{"formula": "trigonal MnCdS2", "sg": "P3m1", "xc": "r²SCAN", "net magnetic moment [μB/atom]": 0.00}
{"formula": "tetragonal ZnRh4Ti3", "sg": "P4/mmm", "xc": "r²SCAN", "wavelength (dip in reflectance) [nm]": 660, "reflectance (dip in reflectance) [%]": 46}
{"formula": "tetragonal Fe5Ti2SiB2", "sg": "P4/mbm", "xc": "r²SCAN", "mean Bader charge (Ti) [e]": 1.47, "mean Bader charge (Fe) [e]": -0.30, "mean Bader charge (Si) [e]": 0.05, "mean Bader charge (B) [e]": -0.73}
{"formula": "orthorhombic Mo2Y5C7", "sg": "Cmmm", "xc": "r²SCAN", "volume [Å³/atom]": 14.6}
{"formula": "Ti8InSb2", "sg": "C2/m", "xc": "r²SCAN", "elastic constant (C11) [GPa]": 137, "elastic constant (C12) [GPa]": 98.4, "elastic constant (C13) [GPa]": 57.5, "elastic constant (C22) [GPa]": 134, "elastic constant (C23) [GPa]": 86.9, "elastic constant (C33) [GPa]": 177}
{"formula": "MgIrB", "sg": "P6222", "xc": "r²SCAN", "states at the Fermi level per eV per atom of its element (Ir 5d)": 0.29, "states at the Fermi level per eV per atom of its element (B 2p)": 0.26}
{"formula": "Y3Ag3Bi4", "sg": "I-43d", "xc": "r²SCAN+rVV10", "nearest neighbours (Ag–Bi) [Å]": 2.84, "nearest neighbours (Y–Ag) [Å]": 3.09}
{"formula": "orthorhombic PtPTe", "sg": "Pbcn", "xc": "r²SCAN+rVV10", "electrons per atom (filled shells, Te 5p)": 4.1, "band centre from the valence band top (filled shells, Te 5p) [eV]": -3.06}
{"formula": "hexagonal Al2NiHf6", "sg": "P-62m", "xc": "r²SCAN", "states at the Fermi level per eV per atom of its element (Hf 5d)": 0.91, "states at the Fermi level per eV per atom of its element (Ni 3d)": 0.31, "states at the Fermi level per eV per atom of its element (Al 3p)": 0.29}
{"formula": "trigonal WTa2Te2Se4", "sg": "P3m1", "xc": "r²SCAN+rVV10", "states at the Fermi level [per eV per atom]": 0.34}
{"formula": "monoclinic ZrAg3Br2Cl6", "sg": "C2/m", "xc": "r²SCAN+rVV10", "wavelength (dip in reflectance) [nm]": 410, "reflectance (dip in reflectance) [%]": 12}
{"formula": "orthorhombic Au2CsAs", "sg": "Cmcm", "xc": "HSE06", "calculated least direct gap [eV]": 1.67, "calculated band gap with spin-orbit coupling [eV]": 1.51, "calculated least direct gap with spin-orbit coupling [eV]": 1.70}